Calculated properties

At the harmonic transition-state theory on r2SCAN+rVV10//rev-vdW-DF2 level, the reaction TiCl4* + SiH3* → TiCl3* + SiH3Cl* on Si-terminated C49-TiSi2(021) (axes a < c < b) (remark: the same calculation in rev-vdW-DF2 missed its lab check on barriers; the surface itself rearranges; DFT didn't follow the whole path) shows a base-10 logarithm of the per-site reverse rate constant in s⁻¹ at 300 °C and unit coverages of 4.9.
According to harmonic transition-state theory on rev-vdW-DF2, the dissociation AlH(Me-amd)* → AlH* + Me-amd* on the Al/Ir-terminated IrAl(110) surface (Me-amd: N,N'-dimethylacetamidinate) (remark: this method missed its lab check on barriers) has a base-10 logarithm of the per-site reverse rate constant in s⁻¹ at 300 °C and unit coverages of 10.2.
At the harmonic transition-state theory on r2SCAN+rVV10//rev-vdW-DF2 level, AlH(CH₃)₂I(ads) → AlH(CH₃)₂(ads) + I(ads) on Al-terminated Al₃Ti(110) (remark: the same calculation in rev-vdW-DF2 missed its lab check on barriers; the path may not begin at the reactant's pose) shows a base-10 logarithm of the per-site reverse rate constant in s⁻¹ at 300 °C and unit coverages of 10.9.
According to harmonic transition-state theory on RPBE//rev-vdW-DF2, the surface reaction Ir(CH₂CHCH₂)(CO)₃(ads) + O(ads) → Ir(CH₂CHCH)(CO)₃(ads) + OH(ads) on Ir(111) has a base-10 logarithm of the per-site reverse rate constant in s⁻¹ at 300 °C and unit coverages of 0.6.
At the harmonic transition-state theory on RPBE//rev-vdW-DF2 level, the formation of Hhfac* and NH₂NH* from hfac* and N₂H₄* on Rh(111) (Hhfac: hexafluoroacetylacetone (enol), hfac: hexafluoroacetylacetonate) (remark: the saddle has no imaginary mode on a rigid slab) shows a base-10 logarithm of the per-site reverse rate constant in s⁻¹ at 300 °C and unit coverages of 10.4.
According to harmonic transition-state theory on r2SCAN+rVV10//rev-vdW-DF2, the reaction MoBr* → Mo* + Br* on Si-terminated tetragonal MoSi2(112) precovered with 12.1 O per nm² (1.24 nm² cell) (remark: the same calculation in rev-vdW-DF2 missed its lab check on clean surfaces' barriers; the surface itself rearranges; the layer rearranges into a higher form than its reference, and a lower one may exist; an adsorbed atom has sunk below the surface; the layer has a lower arrangement that the search missed; may include a further rebuilding of the surface) has a base-10 logarithm of the per-site reverse rate constant in s⁻¹ at 300 °C and unit coverages of 9.2.
At the harmonic transition-state theory on optB88-vdW//rev-vdW-DF2 level, *SiBr₃I → *SiBr₂I + *Br on t-WSi₂(112) (tetragonal phase, Si-terminated) (remark: the same calculation in rev-vdW-DF2 missed its lab check on barriers; the barrier may be far too high, as the path may not begin at the reactant's lowest pose; the saddle is mainly another motion than the bond's breaking) shows a base-10 logarithm of the per-site reverse rate constant in s⁻¹ at 300 °C and unit coverages of -3.7 and a log10 of the reaction probability per incident gas molecule at 300 °C of -0.2.
At the harmonic transition-state theory on RPBE//rev-vdW-DF2 level, the elementary step *Al(CH₃)₂ + *MoO₂F₂ → *Al(CH₃)₂F + *MoO₂F on the Mo(110) surface (remark: a pose with a barely broken bond is lower; only an estimate, as no saddle converged) shows a base-10 logarithm of the per-site reverse rate constant in s⁻¹ at 300 °C and unit coverages of 2.1.
According to harmonic transition-state theory on RPBE//rev-vdW-DF2, scission of surface-bound SiH₂OH into surface-bound SiH₂ and OH on Ru(101̄5) (remark: the barrier may be far too high, as the path may not begin at the reactant's lowest pose) has a base-10 logarithm of the per-site reverse rate constant in s⁻¹ at 300 °C and unit coverages of 4.7.
According to harmonic transition-state theory on RPBE//rev-vdW-DF2, the reaction TiHCl3* + H* → TiCl3* + H2* on Al-terminated γ-TiAl(110) (remark: may include the slab's own magnetism; the saddle is only one stage's, and another may be higher; DFT didn't follow the whole path) has a base-10 logarithm of the per-site reverse rate constant in s⁻¹ at 300 °C and unit coverages of 4.4.
According to harmonic transition-state theory on r2SCAN+rVV10//rev-vdW-DF2, CCHCHCHCC(ads) → CCHCHCHC(ads) + C(ads) on mixed-terminated (Al/Sc) Al₃Sc(111) (remark: the same calculation in rev-vdW-DF2 missed its lab check on barriers; an adsorbed atom has sunk below the surface) has a base-10 logarithm of the per-site reverse rate constant in s⁻¹ at 300 °C and unit coverages of 2.9.
According to harmonic transition-state theory on optB88-vdW//rev-vdW-DF2, CH₃CH(CH₂)CH₃ transfer from Al(CH₃CH(CH₂)CH₃)3Cl* to Rh(CO)₂* forming Al(CH₃CH(CH₂)CH₃)2Cl* and Rh(CH₃CH(CH₂)CH₃)(CO)₂* on Al/Rh-terminated RhAl(110) (remark: the same calculation in rev-vdW-DF2 missed its lab check on barriers; an adsorbate has partly split) has a base-10 logarithm of the per-site reverse rate constant in s⁻¹ at 300 °C and unit coverages of 1.0.
At the harmonic transition-state theory on optB88-vdW//rev-vdW-DF2 level, the reaction Cu(vtms)* → Cu* + vtms* on Al-terminated θ-CuAl2(001) (vtms: vinyltrimethylsilane, SiC5H12) (remark: the same calculation in rev-vdW-DF2 missed its lab check on barriers; the surface itself rearranges; the saddle has no imaginary mode on a rigid slab) shows a base-10 logarithm of the per-site reverse rate constant in s⁻¹ at 300 °C and unit coverages of 8.2.
At the harmonic transition-state theory on RPBE//rev-vdW-DF2 level, the reaction CuI* + B* → Cu* + BI* on Cu(111) (remark: the saddle is only one stage's, and another may be higher; DFT didn't follow the whole path) shows a base-10 logarithm of the per-site reverse rate constant in s⁻¹ at 300 °C and unit coverages of 7.9.
According to harmonic transition-state theory on optB88-vdW//rev-vdW-DF2, RuCl₂(CO)₃* + Al* → RuCl(CO)₃* + AlCl* on Al-terminated RuAl(100) (remark: the same calculation in rev-vdW-DF2 missed its lab check on barriers) has a base-10 logarithm of the per-site reverse rate constant in s⁻¹ at 300 °C and unit coverages of 8.5.
At the harmonic transition-state theory on RPBE//rev-vdW-DF2 level, SiH₂I₂* dissociation to SiH₂I* + I* on Si-terminated IrSi(011) (cell axes ordered b < a < c) (remark: it probably has a faster way to split; the saddle is mainly another motion than the bond's breaking; further bonds break past the saddle) shows a base-10 logarithm of the per-site reverse rate constant in s⁻¹ at 300 °C and unit coverages of -4.6 and a log10 of the reaction probability per incident gas molecule at 300 °C of -8.0.
According to harmonic transition-state theory on r2SCAN+rVV10//rev-vdW-DF2, the elementary step Ta(CH₃)₃Cl₂* + Al(CH₃)₃* → Al(CH₃)₃Cl* + Ta(CH₃)₃Cl* on Al-terminated Al₃Ta(110) (remark: the same calculation in rev-vdW-DF2 missed its lab check on barriers; DFT didn't follow the whole path) has a base-10 logarithm of the per-site reverse rate constant in s⁻¹ at 300 °C and unit coverages of -1.7.
According to harmonic transition-state theory on RPBE//rev-vdW-DF2, the reaction CH2CC* → CHCC* + H* on Sc/Si-terminated ScSi(010) (axes c < a < b) (remark: the program warned about an electronic state) has a base-10 logarithm of the per-site reverse rate constant in s⁻¹ at 300 °C and unit coverages of 3.7.
According to harmonic transition-state theory on rev-vdW-DF2, the conversion of adsorbed MoO(NH₃) to adsorbed Mo(NH₂)(OH) on Mo/N-terminated β-Mo₂N(001) (remark: this method missed its lab check on barriers; the program warned about an electronic state) has a common logarithm of the rate constant of the back reaction in s⁻¹ at 300 °C of -0.3.
According to harmonic transition-state theory on optB88-vdW//rev-vdW-DF2, the elementary step SiCl₃OC(CH₃)(CHC(CH₃)(O))* → acac* + SiCl₃* over the Co/Si-terminated CoSi(100) slab (acac: acetylacetonate) (remark: the same calculation in rev-vdW-DF2 missed its lab check on barriers; only an estimate, as no saddle converged) has a base-10 logarithm of the per-site reverse rate constant in s⁻¹ at 300 °C and unit coverages of 1.4 and a log10 of the reaction probability per incident gas molecule at 300 °C of 0.0.
At the harmonic transition-state theory on r2SCAN+rVV10//rev-vdW-DF2 level, the N(CH₃)₂ detachment step on Al–Co-terminated CoAl(110) (AlCp(N(CH₃)₂)2* → AlCp(N(CH₃)₂)* + N(CH₃)₂*) (remark: the same calculation in rev-vdW-DF2 missed its lab check on barriers; the slab's lower magnetic state isn't used) shows a base-10 logarithm of the per-site reverse rate constant in s⁻¹ at 300 °C and unit coverages of 5.5 and a log10 of the reaction probability per incident gas molecule at 300 °C of 0.0.
According to harmonic transition-state theory on RPBE//rev-vdW-DF2, the reaction HF* → F* + H* on Si/Ti-terminated Ti5Si3(0001) (remark: its magnetic state may differ from rev-vdW-DF2's; the program warned about an electronic state) has a base-10 logarithm of the per-site reverse rate constant in s⁻¹ at 300 °C and unit coverages of -12.9.
According to harmonic transition-state theory on optB88-vdW//rev-vdW-DF2, scission of surface-bound Al(CH₃)Cl into surface-bound AlCl and CH₃ on W(110) (remark: the same calculation in rev-vdW-DF2 missed its lab check on barriers; the barrier may be far too high, as the path may not begin at the reactant's lowest pose) has a base-10 logarithm of the per-site reverse rate constant in s⁻¹ at 300 °C and unit coverages of 6.2.
At the harmonic transition-state theory on RPBE//rev-vdW-DF2 level, the loss of one H atom from adsorbed SiH₃CH₃ to the Ni/Si-terminated NiSi(111) surface, leaving SiH₂CH₃* and H* shows a base-10 logarithm of the per-site reverse rate constant in s⁻¹ at 300 °C and unit coverages of -0.1 and a log10 of the reaction probability per incident gas molecule at 300 °C of -7.4.